formula & functional & result \\
\hline
I-4 Cu2ZnSnSe4(100) on Fd-3m Si(110) & r2SCAN+rVV10 with HSE06 band edges & valence band step from Si to Cu$_2$ZnSnSe$_4$ -0.0160 eV; conduction band step from Si to Cu$_2$ZnSnSe$_4$ -0.369 eV \\
film of MgAl$_2$O$_4$(111) [Fd$\bar{3}$m] on NiPS$_3$(001) [C2/m] & r2SCAN+rVV10 with HSE06 band edges & valence band step from NiPS$_3$ to MgAl$_2$O$_4$ 0.453 eV; conduction band step from NiPS$_3$ to MgAl$_2$O$_4$ 4.73 eV \\